Calculated properties

At the PBEsol ΔSCF on r2SCAN+rVV10 geometries level, a surface Ti atom (bonded to 6 O; 1.4 Å below the adsorbate-free surface's top heavy atom; one of 2 alike) beside intact adsorbed butanal on hydroxylated anatase TiO2(001) at a terminal OH coverage of 4.7 nm⁻² (coverage 0.78 per nm²) (remark: the real surface's full reconstruction is left out; at best metastable, as a reacted form is lower; a bond of the surface opens; less sure for a transition metal in a compound) shows a core-level Ti 2p3/2 binding-energy shift (relative to the substrate's own line) of 0.11 eV. According to r2SCAN on HSE06 geometries, a Sn–P defect pair (Sn_Si–P_Si) in alpha-quartz silica (P3221) (charge 0, spin 1/2, about C1 symmetry, nucleus: Sn with 4 O at 1.96 to 2.17 Å, part of the defect and with the most spin) (remark: the isotropic part lacks core polarization) has an isotropic ¹¹⁹Sn hyperfine coupling a of -17019 MHz and an axial ¹¹⁹Sn hyperfine coupling b (A∥ = a + 2b) of -205 MHz. At the DFT-r2SCAN level, anatase TiO2:Ce (I41/amd) with Ce_Ti on 1.56% of Ti sites, 4.6×10²⁰ cm⁻³ (periodic array of neutral dopants, at the undoped r2SCAN lattice, no spin-orbit coupling) (remark: the same calculation in HSE06 missed its lab check) shows a theoretical change in the band gap on doping (between the host-like band edges) of 0.023 eV. At the DD-PBE0 on r2SCAN+rVV10 geometries level, a (001) superlattice of rock-salt MgO and ZnO (2 and 2 cation planes in turn, stress-free, space group P4/nmm) (remark: not checked against measurements) shows a theoretical band gap of 4.59 eV. At the HSE06 on r2SCAN geometries level, an In atom (bonded to 5 O; 3.85 Å from the defect) at interstitial H (charge -1; as H on metal; nearest metals Ga at 1.6 Å, Ga at 2.9 Å, In at 3.0 Å, Zn at 3.5 Å and Ga at 3.5 Å) in amorphous oxide with a metal composition of In:Ga:Zn = 3:2:1 (remark: such values missed their lab check, which had only other elements; a learned potential made the glass; usually not the lowest form at this charge) shows a quadrupole coupling C_Q of ¹¹⁵In of -274 MHz. At the DD-PBE0 on HSE06 geometries level, an Ir atom occupying a Sn lattice site in tetragonal rutile tin dioxide (charge +2, spin 1/2, about D2h symmetry, nucleus: Sn with 6 O at 2.04 to 2.16 Å, 3.75 Å from the atom with the most spin, mean of 4 alike) (remark: the isotropic part lacks core polarization) shows an isotropic ¹¹⁹Sn hyperfine coupling a of 19.6 MHz and an axial ¹¹⁹Sn hyperfine coupling b (A∥ = a + 2b) of 0.64 MHz. At the DD-PBE0 on HSE06 geometries level, In on Ga's site next to Mg on Ga's site in beta-Ga2O3 (C2/m) (charge 0, spin 1/2, on the Ga site with 6 O at a mean 2.00 Å and the Ga site with 6 O at a mean 2.00 Å, about C1 symmetry, nucleus: Ga with 4 O at 1.81 to 1.91 Å, 1.91 Å from the atom with the most spin) shows a quadrupole coupling eQVzz/h of ⁶⁹Ga of 33.9 MHz and a net spin on the atom (in its Voronoi cell) of -0.005 electrons. At the harmonic transition-state theory on r2SCAN+rVV10//rev-vdW-DF2 level, the surface reaction N2H4(ads) → 2 NH2(ads) on Ir(211) with CH2CHCH2 preadsorbed at a coverage of 1.8 nm⁻² (1.09 nm² cell) (remark: the same calculation in rev-vdW-DF2 missed its lab check on clean surfaces' barriers; any barrier to entering the layer is left out) shows a log10 of the reaction probability per collision from the gas (300 °C, if the layer doesn't block it) of 0.0. At the RPBE level, W at the coincidence interface of Ir(111) with N-terminated wurtzite AlN(000-1) (one solute atom per 0.77 nm², matched at 4:3 surface cells, rotated by 30°, AlN strained by 1% and 1%) (remark: the same calculation in r2SCAN missed its lab check; an idealized interface, with no sites tried inside the AlN; the fracture surfaces are metastable; includes a transfer of charge that parted faces wouldn't have) shows a Rice-Wang change in the work of separation per solute atom (negative if embrittling) (solute on the AlN fracture surface) of -0.66 eV. At the PW6B95-D3(BJ)//ωB97X-D3(BJ) level, the gas-phase formation of SiI2(NH2)2 and H2 from SiHI2NH2 and NH3 by protonolysis shows a reaction enthalpy at 298 K of -63.3 kJ/mol. According to DD-PBE0 on HSE06 geometries, Fe on Ga's site next to interstitial Li in wurtzite GaN (P63mc) (charge +1, spin 5/2, about Cs symmetry, nucleus: Fe with 4 N at 1.96 to 1.99 Å, part of the defect and with the most spin) has a net spin on the atom (in its Voronoi cell) of 4.073 electrons. At the DFT-r2SCAN level, wurtzite AlN co-doped with Ca (16.7% of cation sites) and Sn (16.7% of cation sites) (stress-free, one quasi-random Al32Ca8Sn8N48 cell, uniform polarization reversal through the layered hexagonal structure) (remark: the same calculation in r2SCAN+rVV10 missed its lab check; real films switch at far lower fields) shows an intrinsic coercive field from the path's steepest slope (forward) of 31.0 MV/cm and an intrinsic coercive field from the path's steepest slope (backward) of 28.7 MV/cm.